Computed values

Calculations on an O atom (bonded to 4 In; 3.45 Å from the defect) at an O vacancy with one H 4.1 Å away (charge -1; as H on metal; the missing O was bonded to 2 In and 2 Zn; the metals nearest to the vacant site are Zn at 1.6 Å, In at 1.8 Å, In at 2.5 Å, In at 3.1 Å and Zn at 3.3 Å) in amorphous In-Zn oxide (In:Zn = 1:1) with LAK on r2SCAN geometries (remark: such values missed their lab check; a learned potential made the glass; metals trap two of the electrons, and in HSE06 such forms are almost never as stable as charge +1) yield a ¹⁷O quadrupole coupling C_Q (eQV_zz/h) of -2.72 MHz.

With LAK on r2SCAN geometries, we obtain for an O atom (bonded to 2 In and 1 Ga; 3.22 Å from the defect) at an O vacancy holding one H (charge +1; as H on metal; the missing O was bonded to 4 In; nearest metals In at 2.0 Å, In at 2.0 Å, In at 2.3 Å, In at 3.6 Å and In at 3.6 Å) in amorphous In-Ga-Zn oxide (In:Ga:Zn = 5:1:3) (remark: such values missed their lab check; a learned potential made the glass) a ¹⁷O quadrupole coupling C_Q (eQV_zz/h) of 4.37 MHz.

Calculations on an O atom (of a hydroxyl; neighbours Ga at 1.90 Å (which has 3 O), Ga at 1.94 Å (5 O); H at 0.973 Å; 0.97 Å from the defect) at interstitial H (charge -1; as a hydroxyl; nearest metals Ga at 2.5 Å, Ga at 2.6 Å, In at 2.8 Å, In at 3.0 Å and In at 3.1 Å) in amorphous In-Ga oxide (In:Ga = 1:2) with DFT-r2SCAN (remark: such values missed their lab check; a learned potential made the glass; metals trap two of the electrons, and in HSE06 such forms are almost never as stable as charge +1; includes a lasting rearrangement of the glass; the sign means little, as η is near 1) yield a ¹⁷O quadrupole coupling C_Q (eQV_zz/h) of 6.98 MHz and a ηQ of 0.96.

Calculations on an O atom (bonded to 3 In and 1 Zn; 3.51 Å from the defect) at interstitial H (charge +1; as a hydroxyl; nearest metals Zn at 2.4 Å, In at 2.5 Å, Zn at 2.5 Å, In at 2.9 Å and Zn at 3.1 Å) in In-Zn-O in the amorphous phase (In:Zn at. ratio 2:1) with LAK on r2SCAN geometries (remark: such values missed their lab check; a learned potential made the glass; the sign means little, as η is near 1) yield a ¹⁷O quadrupole coupling C_Q (eQV_zz/h) of 2.21 MHz.